Computed values

r2SCAN+U shifted to the HSE06 gap gives CaO$_{7}$P$_{2}$V in No. 14 an absorption threshold for vertical transitions at α = 1 μm⁻¹ of 4.69 eV, a calculated absorption onset relative to the band gap of 0.58 eV, an absorption threshold for vertical transitions at α = 10 μm⁻¹ of 8.01 eV, a direct optical absorption coefficient α at λ = 589 nm of 0.00 per μm and a photovoltaic efficiency limit of a 0.5 μm film from direct optical transitions of 0.0 %.
r2SCAN shifted to the HSE06 gap gives barium fluorotitanate in No. 148 an absorption threshold for vertical transitions at α = 1 μm⁻¹ of 7.25 eV, a calculated absorption onset relative to the band gap of 0.04 eV, an absorption threshold for vertical transitions at α = 10 μm⁻¹ of 7.33 eV, a direct optical absorption coefficient α at λ = 589 nm of 0.00 per μm and a photovoltaic efficiency limit of a 0.5 μm film from direct optical transitions of 0.0 %.
r2SCAN+U shifted to the HSE06 gap gives K$_{2}$BaUF$_{8}$ (potassium barium uranium fluoride) in No. 119 an absorption threshold for vertical transitions at α = 1 μm⁻¹ of 6.63 eV, a calculated absorption onset relative to the band gap of 3.17 eV, an absorption threshold for vertical transitions at α = 10 μm⁻¹ of 6.90 eV, a direct optical absorption coefficient α at λ = 589 nm of 0.00 per μm and a photovoltaic efficiency limit of a 0.5 μm film from direct optical transitions of 0.0 %.
r2SCAN shifted to the HSE06 gap gives AgBGeO$_{4}$ in No. 82 an absorption threshold for vertical transitions at α = 1 μm⁻¹ of 4.47 eV, a calculated absorption onset relative to the band gap of 0.85 eV, an absorption threshold for vertical transitions at α = 10 μm⁻¹ of 6.02 eV, a direct optical absorption coefficient α at λ = 589 nm of 0.00 per μm and a photovoltaic efficiency limit of a 0.5 μm film from direct optical transitions of 0.0 %.